DFT results

Task: estimate the r²SCAN result for Y$_4$FeZn (C2/c).
Answer: mean Bader charge (Y) 1.07 e, mean Bader charge (Fe) -2.22 e and mean Bader charge (Zn) -2.07 e